WMn2Ge (P4/mmm, #123), biaxial ε∥ = +0.75%, (001) plane / GGA-PBEsol / density of states within about 0.2 eV of the Fermi energy 0.454 states/eV per atom / mean carrier speed at the Fermi energy 3.363 10⁵ m/s / energy relative to the unstrained structure 2.023 meV atom⁻¹ / mean biaxial stress (tension positive) 3.408 GPa
Au2GaSb2 (Cmc21) / v2-sregTM / density of states within about 0.2 eV of the Fermi energy 0.412 states/eV per atom
rock salt yttrium antimonide (Fm-3m, #225) / TASK / density of states within about 0.2 eV of the Fermi energy 0.064 states/eV per atom
PrMnTiSn2 (I-4m2, #119) / r²SCAN (remark: doubtful) / density of states within about 0.2 eV of the Fermi energy 0.991 states/eV per atom / spin polarisation in the vicinity of the Fermi level 5.46 % / largest local spin magnetic moment μ_spin 3.839 Bohr magnetons
ZrPtAl (P-62m, #189), [1-100] axis strained uniaxially by -3% / HSE (remark: doubtful: the average over energy may be far from the value at the Fermi level itself, and can even change the other way) / density of states within about 0.2 eV of the Fermi energy 0.520 states/eV per atom
cubic BaFeO3 (Pm-3m, #221), [111] axis strained uniaxially by +2.4% / LDA / density of states within about 0.2 eV of the Fermi energy 0.255 states/eV per atom / spin polarisation in the vicinity of the Fermi level -23.53 % / largest local spin magnetic moment μ_spin 2.765 Bohr magnetons
TiV4 (Fmmm, #69), lattice fixed to that of TiNb4 / GGA-PBEsol / density of states within about 0.2 eV of the Fermi energy 2.020 states/eV per atom / spin polarisation in the vicinity of the Fermi level -2.29 % / largest local spin magnetic moment μ_spin 0.542 Bohr magnetons
MgScIr4 (F-43m, #216), uniaxially strained by +1% along [111], zero transverse strain / r²SCAN / density of states within about 0.2 eV of the Fermi energy 0.854 states/eV per atom / energy relative to the unstrained structure 1.872 meV atom⁻¹ / stress along the uniaxial loading direction (positive for tension) 3.591 GPa
Lu3PdNi2 (P4/mmm, #123) / LDA / density of states within about 0.2 eV of the Fermi energy 0.585 states/eV per atom
Ca3ZnO (Pm-3m, #221) / r2SCAN+SOC / density of states within about 0.2 eV of the Fermi energy 0.558 states/eV per atom
Ni2AuTe6 (P-31m, #162) / LDA / density of states within about 0.2 eV of the Fermi energy 0.513 states/eV per atom
Ba4AsTe3 (Pm-3m, #221) / MS2 / density of states within about 0.2 eV of the Fermi energy 0.656 states/eV per atom